compound & space group & case & theory & remark & result \\
\hline
LiKSO$_4$ & I-4 & using the LiAgSO$_4$ cell parameters & r2SCAN meta-GGA & without LO-TO splitting & highest-frequency Γ mode without LO–TO splitting 1168 cm⁻¹ \\
W-Mo compound WMo$_2$ & Fd-3m & - & optB86b-vdW & - & V/N 16.1 Å3/atom \\
Mg-Rh-Zn compound MgRhZn & Imma & - & mBEEF & - & formation enthalpy -0.48 eV/atom \\
Ba2CuO3 & Immm & +1% uniaxial strain along [001] & r2SCAN+rVV10 & - & V/N 16.8 Å3/atom \\
Zn$_2$SnSiN$_4$ & I-4 & - & MACE-MPA-0 (machine-learned potential) & - & formation enthalpy -0.40 eV/atom \\
Ca2HgNSb & P4/mmm & - & optB86b-vdW & - & formation enthalpy -0.71 eV/atom \\
Al$_3$BSbAs$_3$ & Amm2 & - & SevenNet-0 (machine-learned potential) & - & V/N 22.1 Å3/atom \\
NaBa$_2$SbO & P4/mmm & - & ωB97X & - & calculated VBM–CBM gap 4.37 eV \\
Si$_2$CN$_4$ & Aea2 & uniaxial strain ∥ [100]: -2.4% & PET-MAD-S 1.6 (machine-learned potential) & - & lowest zone-centre optic mode frequency (negative when imaginary) 107.6 cm⁻¹ \\
TiTaCu2 & P-6m2 & - & DFT (PBEsol) & without LO-TO splitting & highest-frequency Γ mode without LO–TO splitting 245 cm⁻¹ \\
YHfNi & P4/nmm & - & r2SCAN-L & - & formation enthalpy -0.31 eV/atom \\
Li5InO4 & C2/m & - & GAM & doubtful: it includes the strain energy of another functional's geometry & formation enthalpy -1.48 eV/atom \\